Calculations on the point defect N_{O} in indium gallium zinc oxide in R3m (on the 3a site with 3 Ga neighbours at a mean 1.91 Å) with DD-RSH-CAM yield a distance from the N atom to its nearest neighbour, Ga (charge +1) of 2.01 Å, a displacement of the N atom from the lattice site (charge +1) of 0.02 Å, a distance from the N atom to its nearest neighbour, Ga (charge 0) of 1.94 Å, a displacement of the N atom from the lattice site (charge 0) of 0.02 Å, a distance from the N atom to its nearest neighbour, Ga (charge -1) of 1.88 Å and a displacement of the N atom from the lattice site (charge -1) of 0.09 Å.